Computed values

compound, space group, method, result
yttrium palladium germanide Y3Pd2Ge4, "C2/m, monoclinic", r²SCAN, R(450 nm) 38 %; R(550 nm) 46 %; R(633 nm) 53 %; R(650 nm) 53 %
Rh-Pt-Ga compound Rh5Pt4Ga4, "I4/m, tetragonal", r²SCAN, ρ × λ (worst axis) 16.4 ×10⁻¹⁶ Ω m²
Br2K4O, "I4/mmm, tetragonal", r2SCAN+rVV10, "DOS effective mass md* of the conduction band 0.42 m0; effective density of states in the conduction band at 300 K 6.8e+18 per cm³; E_CB2 − E_CB1 1.70 eV; hole mass 1.8 m0; m*_DOS,h 6.4 m0; VB effective density of states at 300 K 4.1e+20 per cm³"
Ag3CuRh2O6, C2/m, r2SCAN+U, Cu–O nearest-neighbor distance 2.00 Å; Rh–O nearest-neighbor distance 2.02 Å; Ag–O nearest-neighbor distance 2.09 Å